DFT results

Hf2Ni2AlAs (I-42d), +2% uniaxial strain along [001] by evGW@r2SCAN => calculated smallest direct gap 1.140 eV
ordered In0.8Al0.2As0.4Sb0.6 (Imm2) by HSE06 => calculated smallest direct gap 0.466 eV
SrAsP2 (P-1), on the lattice of BaAsP2 by HSE06 => calculated smallest direct gap 1.651 eV, shear modulus (Hill average) 17.29 GPa, Young's modulus (Hill average) 43.16 GPa, Poisson's ratio (Hill average) 0.248, longitudinal speed of sound in a polycrystal 3.778 km/s, transverse speed of sound in a polycrystal 2.186 km/s
C2H4N4 (P2_1/c), at 1.5 GPa by HSEsol => calculated smallest direct gap 6.163 eV, hole mass (harmonic mean over directions) 7.226 m_e
C4Te6 (P21/c) by HSE06+D3(BJ) => calculated smallest direct gap 0.912 eV
AuCoO2 (P6_3/mmc), -0.75% uniaxial strain along [0001] by HISS+SOC => calculated smallest direct gap 2.532 eV
In3GaAl2As6 (Cm) by HSE06 => calculated smallest direct gap 1.231 eV, median energy of the optical transitions 4.742 eV
Mg2Zn4SeTe5 (P3m1) by LDA => calculated smallest direct gap 0.731 eV
Sr2Ti3O8 (C2/m) by HSE06 => calculated smallest direct gap 4.693 eV
Bi2Te3 (dibismuth tritelluride) (P2_1/m) by PBEsol0 => calculated smallest direct gap 2.010 eV, median energy of the optical transitions 3.273 eV; vs experiment: Bi2Te3 (R-3m): smallest direct gap = 0.18 eV
GaBP2 (P-4m2) by PBEsol+D3(BJ) (remark: doubtful: the gap is so narrow that the bands may be crossed or inverted) => calculated smallest direct gap 0.545 eV
BaPb3S4 (Cmmm) by HSE06 => calculated smallest direct gap 1.433 eV
Ca3YNP2 (Immm), +1.5% uniaxial strain along [001] by QSGW => calculated smallest direct gap 2.164 eV
Nb2Sn3Se10 (C2/m) by HISS => calculated smallest direct gap 0.570 eV
NiAs-type MgTe (P63/mmc), +1.5% biaxial strain in the (0001) plane by M06-SX => calculated smallest direct gap 2.738 eV, hole mass (harmonic mean over directions) 0.303 m_e, energy relative to the unstrained cell 3.925 meV/atom, mean in-plane stress, positive in tension 1.600 GPa; vs experiment: unstrained MgTe (zincblende, F-43m): band gap = 3.4 eV (direct, low temperature)
HfSiO4 (hafnium(IV) silicate) (I4_1/amd), -0.5% biaxial strain in the (001) plane by r2SCAN-L => calculated smallest direct gap 6.045 eV